Simulation summary

coherently strained Ag film on a WSe₂ monolayer by rev-vdW-DF2 (remark: the same calculation in r2SCAN+rVV10 missed its lab check on wetting) → energy per atom to add monolayer 1 from the unstrained bulk metal (negative if it wets) 1.00 eV, energy per atom to add monolayer 2 from the unstrained bulk metal 0.23 eV, energy per atom to add monolayer 3 from the unstrained bulk metal 0.05 eV, change in surface energy from the first monolayer, against the bulk metal 1.69 J/m², binding energy per atom of the first monolayer against free atoms (positive if bound) 1.77 eV